Computed values

SrAg₂GaSn (I4mm)
functional: GGA-PBEsol
electronic density of states near the Fermi level (within about 0.2 eV): 0.434 states/eV per atom
direction-averaged Drude plasma frequency: 5.473 eV
ab-plane unscreened plasma frequency: 4.932 eV
c-axis Drude plasma frequency: 6.418 eV
ρ_0λ averaged over transport directions: 13.60 10⁻¹⁶ Ω m²
ab-plane ρ × λ: 15.38 10⁻¹⁶ Ω m²

Ga₅AlAs₆ (C222)
functional: GGA-PBEsol
average electron effective mass: 0.04 m₀

Co₂NiGe₂ (R3m), under uniaxial strain of -1.6% in the [112̄0] direction
functional: GGA-PBEsol
remark: without LO-TO splitting
highest optical phonon frequency at Γ: 285 1/cm

C40 VSi2 (P6222)
functional: r2SCAN+rVV10
electronic density of states near the Fermi level (within about 0.2 eV): 0.545 states/eV per atom

NiBiTe (Pmn2₁)
functional: LDA
formation energy per atom: -0.2 eV atom⁻¹

LiCu₂SbS₄ (I4̄2m), cell parameters taken from LiCu₂BiS₄
functional: GGA-PBEsol
remark: without LO-TO splitting
highest optical phonon frequency at Γ: 368 1/cm

Sr₂Pd₃ (Immm)
functional: r²SCAN
volume per atom: 23 A^3/atom

YCuInGa₄ (P4/mmm)
functional: SevenNet-0 (machine-learned potential)
elastic stiffness coefficient c44: 6.90 GPa
ν_H: 0.410
aggregate compressional wave velocity V_P: 3.315 km/s
polycrystalline shear wave velocity: 1.294 km/s
Debye temperature from elastic constants: 162.8 K